First-principles data

compound	space group	theory	ΔE_coh (AFQMC − DFT) [eV atom⁻¹]
ordered MgSiAs0.5P1.5	C2, #5	AFQMC on cohesion (against r2SCAN)	0.04
Cs2SnI6	Fm-3m	AFQMC on cohesion (against r2SCAN+rVV10)	-0.02
tetragonal SiS2	I-42d	AFQMC on cohesion (against r2SCAN+rVV10)	-0.04
Ba1 O6 W2	C2/m, #12	AFQMC on cohesion (against r2SCAN)	0.03
As1 Ge1 P1 Zn1	I2_12_12_1, #24	AFQMC on cohesion (against r2SCAN)	0.04
Al1 Bi1 O6 Te1	P312, #149	AFQMC on cohesion (against r2SCAN)	-0.02
Al2SiSe	I-42d	AFQMC on cohesion (against r2SCAN)	0.06
FeSi-type RuSi	P213	AFQMC on cohesion (against r2SCAN)	0.34
Li4 N2 Zn1	R-3m, #166	AFQMC on cohesion (against r2SCAN)	0.03
CaAgAsO4	Cmcm	AFQMC on cohesion (against r2SCAN)	-0.01
Sr1 Te2	I4/mcm, #140	AFQMC on cohesion (against r2SCAN)	0.02
Ba1 Mg2 Sb2	P-3m1, #164	AFQMC on cohesion (against r2SCAN)	0.03
In1 Rb1 Te2	I4/mcm, #140	AFQMC on cohesion (against r2SCAN+rVV10)	-0.12
Ba1 Li1 P1	P6_3/mmc, #194	AFQMC on cohesion (against r2SCAN)	0.00
Ag2 Mg1 S4 Sn1	P-42m, #111	AFQMC on cohesion (against r2SCAN)	0.05
Ag2 Cl3 K1	P-3m1, #164	AFQMC on cohesion (against r2SCAN+rVV10)	-0.10